Formula & Symmetry & System & Functional & Remark & Result \\
\hline
CH3N(CH2)CH2CH(CH3)O adsorbed on Ni(111) & - & - & r2SCAN+rVV10//rev-vdW-DF2 & the same calculation in rev-vdW-DF2 missed its lab check & formation energy (against CH4(g), NH3(g), H2O(g) and H2(g)) 3.82 eV \\
gas-phase reaction Nb(NtBu)(OiPr)3 → Nb(NtBu)(OH)(OiPr)2 + propene & - & - & transition-state theory on r2SCAN-D4//PBE0-D3(BJ) & not checked against measurements & log10 of the high-pressure rate constant in s⁻¹ (200 °C) -12.6; log10 of the high-pressure rate constant in s⁻¹ (300 °C) -7.9; log10 of the high-pressure rate constant in s⁻¹ (400 °C) -4.6 \\
polar Pca2₁ HfO$_2$ with cation-site fractions of 12.5% Y and 12.5% Ta & - & zero external stress, single Hf$_{24}$Y$_4$Ta$_4$O$_{64}$ SQS cell, concerted ferroelectric switching by O migration across the cation layers via Pbcm & r2SCAN+rVV10 & - & mean travel of the anions relative to the cations 0.699 Å; effective charge of an anion over its travel -2.03 e \\
amorphous indium gallium zinc oxide with an atomic ratio of In:Ga:Zn = 2:1:1 & - & O atom (neighbours Ga at 1.88 Å (which has 5 O), Zn at 2.06 Å (4 O), Zn at 2.07 Å (4 O), In at 2.21 Å (6 O); H at 2.21 Å; 2.21 Å from the defect) at interstitial H (charge 0; as H on metal; nearest metals Zn at 1.8 Å, Zn at 1.9 Å, In at 2.0 Å, Zn at 2.4 Å and Ga at 3.2 Å) & HSE06 on r2SCAN geometries & a learned potential made the glass; this form is never the stable one in HSE06 & isotropic ¹⁷O hyperfine coupling -47.7 MHz; principal ¹⁷O hyperfine value (smallest in size) -28.1 MHz; principal ¹⁷O hyperfine value (middle in size) -28.3 MHz; principal ¹⁷O hyperfine value (largest in size) -86.7 MHz \\
BuOH adsorbed on Ru(0001), with a quarter layer of O in hcp hollows (2×2) & - & undissociated, 0.99 molecules/nm² & rev-vdW-DF2 & - & shortest bond from adsorbate O to surface Ru 2.25 Å \\
(111) surface of TiN with a full oxygen overlayer where the next nitrogen layer would lie and hydrogen on every third oxygen atom & - & Cl atom (bonded to Mo; accepting an H bond from O; one of 3 alike) of intact adsorbed MoCl5, at a coverage of 1.08/nm² & RPBE ΔSCF on r2SCAN+rVV10 geometries & its lab check passed, but had no case like this; an idealized termination; may be in another magnetic state; a bond of the surface opens & core-level Cl 2p3/2 binding energy (from the Fermi level, calibrated to one measured line) 197.50 eV \\
amorphous indium gallium zinc oxide with an atomic ratio of In:Ga:Zn = 4:2:3 & - & O atom (bonded to 2 In and 2 Zn; 2.73 Å from the defect) at interstitial H (charge -1; as H on metal; nearest metals Zn at 1.6 Å, In at 1.9 Å, In at 2.4 Å, In at 3.1 Å and In at 3.2 Å) & HSE06 on r2SCAN geometries & such values missed their lab check; a learned potential made the glass; usually not the lowest form at this charge; includes a lasting rearrangement of the glass & quadrupole coupling C_Q of ¹⁷O 3.03 MHz \\
one Ag atom on free-standing monolayer 1H-WS2 with two neighbouring empty S columns & - & - & rev-vdW-DF2 on r2SCAN+rVV10 geometries & not checked against measurements & barrier to pass through the sheet from where it lands 3.55 eV \\
the gas-phase dissociative electron attachment e⁻ + SnMe3Br → SnMe3⁻ + Br & - & - & CCSD(T)//ωB97X-D3(BJ) & not checked against measurements & thermochemical threshold energy at 0 K 2.08 eV \\
bare Cu(111) versus AlN(0001), with NH$_2$ on three in four of the top Al atoms and NH$_3$ on the rest & - & initial uptake of HfCl4 after the inhibitor acetic acid (100 Pa; a full layer wherever it stays), P$_{prec}$ = 10 Pa & transition-state theory on optB88-vdW//r2SCAN+rVV10 (no better than guessing on published processes) & r2SCAN+rVV10 missed its lab check on sticking probabilities; first steps on ideal surfaces, not a film's selectivity; the limits are for a further step that takes 1 s or no time; this approach missed its lab check on selectivity; uptake on Cu(111) is rough & lower limit of log10 of the uptake rate on Cu(111) over that on AlN (350 °C) -0.7; upper limit of log10 of the uptake rate on Cu(111) over that on AlN (350 °C) 0.9 \\
Co(CO)(NO)_ads → Co(NO)_ads + CO_ads on the Co/Si-terminated (100) face of CoSi (areal density of preadsorbed Si = 15.4 nm⁻²) & - & surface cell area 1.17 nm² & harmonic transition-state theory on optB88-vdW//rev-vdW-DF2 & the same calculation in rev-vdW-DF2 missed its lab check on clean surfaces' barriers; the surface itself rearranges; the layer rearranges into a higher form than its reference, and a lower one may exist & log10 of the forward rate constant in s⁻¹ (200 °C) 1.7; log10 of the forward rate constant in s⁻¹ (300 °C) 4.1; log10 of the forward rate constant in s⁻¹ (400 °C) 5.8 \\
monoclinic HfO$_2$ & No. 14 & La-on-Hf substitution, direction-averaged, defect charge -1, carrier-phonon scattering not included & r2SCAN + T-matrix and Boltzmann transport & this method missed its lab check on dopants that give free carriers; the defect's scattering is probably a little low; the host's anharmonic force constants fit less well than usual & threshold defect concentration (lowering the lattice thermal conductivity at 300 K by 10%) 5.1e+19 cm⁻³; threshold defect concentration (lowering the lattice thermal conductivity at 300 K by 50%) 7.8e+20 cm⁻³ \\
gaseous NbCl4(NHMe) & - & name: tetrachloro(methylamido)niobium & PBE0-D3(BJ)//ωB97X-D3(BJ) & not checked against measurements; the ion is at best metastable & adiabatic ionization energy 8.67 eV \\
surface reaction CCHCHC(ads) + O(ads) → CCHCC(ads) + OH(ads) on Mo(110) & - & - & harmonic transition-state theory on RPBE//rev-vdW-DF2 & - & log10 of the forward rate constant in s⁻¹ (200 °C, per site at unit coverages) -10.6; log10 of the forward rate constant in s⁻¹ (300 °C, per site at unit coverages) -6.4; log10 of the forward rate constant in s⁻¹ (400 °C, per site at unit coverages) -3.5; log10 of the backward rate constant in s⁻¹ (300 °C, per site at unit coverages) 3.5 \\
surface reaction CH$_2$CHCH(ads) + O(ads) → CH$_2$CHC(ads) + OH(ads) on Ir(211) & - & - & optB88-vdW//rev-vdW-DF2 & the same calculation in rev-vdW-DF2 missed its lab check; a much lower path may exist & activation barrier from the separately adsorbed reactants 2.01 eV \\
an isolated pair of neutral Ni and Re atoms & - & lowest electronic state found, spin-unrestricted & scalar-relativistic r2SCAN & - & net number of unpaired spins (0.35 Å apart) 1; net number of unpaired spins (0.4 Å apart) 1; net number of unpaired spins (0.45 Å apart) 1; net number of unpaired spins (0.5 Å apart) 3; net number of unpaired spins (0.6 Å apart) 3; net number of unpaired spins (0.7 Å apart) 3 \\
Si$_{0.5}$Ge$_{0.5}$(100)-(2×1), one H on each dimer atom, with 0.8 H nm⁻² subsequently substituted by F & - & 1.23 nm² surface cell & r2SCAN+rVV10 & one random arrangement of the alloy & mean Bader charge (added F bonded to 1 Si) -0.88 e; mean F-Si bond length (added F bonded to 1 Si) 1.613 Å \\
amorphous indium gallium zinc oxide with an atomic ratio of In:Ga:Zn = 1:3:6 & - & Zn atom (bonded to 4 O; 3.79 Å from the defect) at an O vacancy (charge 0; the missing O was bonded to 4 Zn; nearest metals Zn at 1.6 Å, Zn at 1.7 Å, Zn at 1.8 Å, Zn at 1.9 Å and Zn at 2.7 Å) & r2SCAN & such values missed their lab check; a learned potential made the glass & quadrupole coupling C_Q of ⁶⁷Zn -17.4 MHz; field-gradient asymmetry η 0.37 \\
CH2CC adsorbed on Al-terminated Al3Ti(110) & - & - & r2SCAN+rVV10//rev-vdW-DF2 & the same calculation in rev-vdW-DF2 missed its lab check & formation energy (against CH4(g) and H2(g)) 4.43 eV \\
α-cristobalite SiO$_2$(101) surface with 4.9 single silanol groups per nm² & - & surface O atom (bonded to Si, and to Hf of the adsorbate; 0.1 Å above the adsorbate-free surface's top heavy atom) beside the adsorbed product of the step O-Hf(MeCp)2(OMe)* → O-HfH(MeCp)2* + H2C=O (earlier: Hf(MeCp)2Me(OMe) binds at O-H and loses Me as CH4), at a coverage of 0.61/nm² & HSE06 ΔSCF on r2SCAN+rVV10 geometries & its lab check passed, but had no case like this; the product may have lower forms & core-level O 1s binding energy (from the vacuum level of the adsorbate-free surface, calibrated to one measured line) 536.48 eV; core-level O 1s binding-energy shift (relative to the substrate's own line) -1.48 eV \\
bilayer of α-In2Se3-type Ga2Se3 (fourfold side up) on α-In2Se3-type Ga2Se3 (fourfold side down) sliding from AbBcA BcAaB to AbBcA CaBbC stacking & - & stacking notation starts at the bottom, capitals mark anions & r2SCAN+rVV10 & not checked against measurements; rough, as the fitted sliding curve is poor; the shear stress is rough & peak interlayer shear stress (out of AbBcA BcAaB stacking) 341 MPa \\
PtSi & Pnma & free-standing 0.56 nm thick (100) film, 8 atomic layers, both faces Si-terminated and cut 0.96 Å above the next Pt layer & r2SCAN & this method missed its lab check on elements' work functions & work function 5.18 eV \\
freestanding ZnO thin film with (10-10) orientation and 6 cation layers derived from the wurtzite structure (P63mc) & - & (2×1) surface cell of 34 Å², 5 H$_2$O adsorbed per side & r2SCAN+rVV10 & not checked against measurements & mean bond length in cation layer 1 (counted from the surface, mean of both faces) 1.961 Å; mean bond length in cation layer 2 (counted from the surface, mean of both faces) 1.969 Å; mean bond length in cation layer 3 (counted from the surface, mean of both faces) 1.969 Å \\
amorphous W$_2$C with one added Sn atom & - & largest-void insertion with ionic relaxation, mean of the per-site values & r2SCAN & a learned potential made the glass & Bader charge of Sn (at the easiest hop's saddle) 0.24 e; Bader volume of Sn (at the easiest hop's saddle) 17.2 Å³; magnetic moment of Sn (at the easiest hop's saddle) 0.0 μB; distance from Sn to its nearest atom (at the easiest hop's saddle) 2.30 Å \\
reaction ZrCpCl2* → ZrCl2* + (Cp)* on Si-terminated ZrSi2(021) (axes c < a < b) & - & - & harmonic transition-state theory on r2SCAN+rVV10//rev-vdW-DF2 & the same calculation in rev-vdW-DF2 missed its lab check on barriers; close to its periodic image, so may depend on the cell's size; the barrier may be too low, as DFT didn't follow the whole path; a much lower path may exist & log10 of the forward rate constant in s⁻¹ (200 °C) -9.1; log10 of the forward rate constant in s⁻¹ (300 °C) -5.2; log10 of the forward rate constant in s⁻¹ (400 °C) -2.5; log10 of the backward rate constant in s⁻¹ (300 °C, per site at unit coverages) 3.4 \\
hexagonal RhB & - & r2SCAN-relaxed structure & r2SCAN + Boltzmann transport with a constant mean free path & not checked against measurements & transverse orbital magnetoresistance Δρ/ρ (averaged over three axes, with field times mean free path at 100 T nm) 0.42 %; transverse orbital magnetoresistance Δρ/ρ (averaged over three axes, with field times mean free path at 1000 T nm) 28 %; longitudinal orbital magnetoresistance Δρ/ρ (averaged over three axes, with field times mean free path at 100 T nm) 0.18 %; longitudinal orbital magnetoresistance Δρ/ρ (averaged over three axes, with field times mean free path at 1000 T nm) 11 % \\
pseudomorphic Ni film on Au(100) & - & 2 ML coverage & r2SCAN+rVV10 & - & work function 4.66 eV; shortest distance from the first layer to substrate Au 2.67 Å; Bader charge per atom of the first layer 0.11 e; magnitude of the top layer's Hirshfeld spin moment per atom 0.94 μB; top layer's d-band centre relative to the Fermi level -1.58 eV \\
Zn replacing Ti at the (011) twin boundary of C54-type TiSi$_2$ & - & 3.53 solute atoms nm⁻², cell setting with a shortest and c longest & PBEsol + Landauer transport & the same calculation in r2SCAN missed its lab check on pure metals' clean boundaries; may not be converged & specific resistance added to the clean boundary's 2.17 fΩ m²; specific resistance 2.96 fΩ m²; mean electron reflection probability 64.4 %; Landauer conductance per area 0.2177 ×10¹⁵ S/m² \\
gaseous 4-NCC6H4NH2 & - & name: 4-aminobenzonitrile & ωB97M-V//ωB97X-D3(BJ) & - & change in the cation's energy on relaxing from the neutral's geometry -0.26 eV \\
the gas-phase ion-pair formation e⁻ + BiMe → Bi⁺ + CH3⁻ + e⁻ & - & - & B2GP-PLYP-D3(BJ)//ωB97X-D3(BJ) & not checked against measurements; an atom's spin-orbit lowering may be too small & thermochemical threshold energy at 0 K 9.01 eV \\
gas-phase reaction [Y(OSiMe3)3]2 → 2 Y(OSiMe3)3 & - & - & r2SCAN-D4//PBE0-D3(BJ) & not checked against measurements & dissociation enthalpy at 298 K 305.2 kJ/mol \\
bis(1-dimethylamino-2-methyl-2-propoxo)germanium adsorbed on bare Cu(111) & - & coverage 0.67 per nm², intact & vdW-DF2 & the same calculation in r2SCAN+rVV10 missed its lab check & adsorption energy (negative if bound) -1.03 eV \\